{"formula": "H3GaNF3", "sg": "Aem2", "case": "+2.25% equibiaxial strain in (010), other strain components zero", "xc": "PET-OMat-S+D3(BJ) (machine-learned potential)", "E(ε) − E(0) [meV/atom]": 3.173, "direction-averaged in-plane stress σip (positive for tension) [GPa]": 2.330}
{"formula": "ordered SnSe0.5Te0.5", "case": "sheet, +2% in-plane biaxial strain", "xc": "SevenNet-0 (machine-learned potential)", "E(ε) − E(0) [meV/atom]": 4.614, "average in-plane stress (tensile positive) [N/m]": 0.692}
{"formula": "magnesium cadmium zinc telluride (MgCd5ZnTe7)", "sg": "R3m", "case": "under uniaxial strain of +2% in the [11-20] direction, other dimensions fixed", "xc": "PET-OMAD-S (machine-learned potential)", "E(ε) − E(0) [meV/atom]": 2.413, "uniaxial stress (tension positive) [GPa]": 1.168}
{"formula": "Cu-Ag-Sn compound Cu4Ag3Sn3", "sg": "P3m1", "case": "-4.5% biaxial strain parallel to (0001)", "xc": "SevenNet-l3i5 (machine-learned potential)", "E(ε) − E(0) [meV/atom]": 24.09, "direction-averaged in-plane stress σip (positive for tension) [GPa]": -4.394}
{"formula": "platinum oxide (Pt3O4)", "sg": "Pm-3n", "case": "[001] axis strained uniaxially by -1.5%", "xc": "DFT (PBEsol)", "E(ε) − E(0) [meV/atom]": 1.889, "uniaxial stress (tension positive) [GPa]": -3.122}
{"formula": "orthorhombic BeSiN2", "case": "-1.5% biaxial strain parallel to (010)", "xc": "PET-MAD-S 1.6 (machine-learned potential)", "E(ε) − E(0) [meV/atom]": 6.843, "direction-averaged in-plane stress σip (positive for tension) [GPa]": -8.820}
{"formula": "indium gallium scandium nitride (InGa2Sc3N6)", "sg": "Amm2", "case": "+2% equibiaxial strain in (001), other strain components zero", "xc": "DFT (PBEsol)", "E(ε) − E(0) [meV/atom]": 10.31, "direction-averaged in-plane stress σip (positive for tension) [GPa]": 6.456}
{"formula": "SrPbGeSe4", "sg": "Ama2", "case": "shear strain of +1.2% between the [100] and [010] directions", "xc": "PET-OMat-S (machine-learned potential)", "E(ε) − E(0) [meV/atom]": -0.341, "shear stress component [GPa]": -0.046}